## ScH2Br (R-3m)
r2SCAN+SOC results
valence spin splitting: 0.00 meV
valence spin splitting coefficient α: 0.00 eV Å
conduction spin splitting: 0.00 meV
conduction spin splitting coefficient α: 0.00 eV Å

## ZrFeIr (Imma)
r2SCAN meta-GGA results
states at the Fermi level per eV per atom of its element (Zr 4d): 0.50
states at the Fermi level per eV per atom of its element (Fe 3d): 0.48
states at the Fermi level per eV per atom of its element (Ir 5d): 0.30